Crystal, Case, Functional, Remark, Quadrupole coupling C_Q of ¹⁷O [MHz]
a-InGaZnO (In:Ga:Zn = 4:1:1), "O atom (bonded to 3 In and 1 Zn; 3.65 Å from the defect) at an O vacancy with one H 4.1 Å away (charge -1; as H on metal; the missing O was bonded to 3 In and 1 Ga; the metals nearest to the vacant site are In at 1.6 Å, In at 1.7 Å, In at 2.5 Å, In at 3.3 Å and In at 3.4 Å)", LAK on r²SCAN geometries, "such values missed their lab check; a learned potential made the glass; it may ionize in a larger cell; metals trap two of the electrons, and in HSE06 such forms are almost never as stable as charge +1", 2.33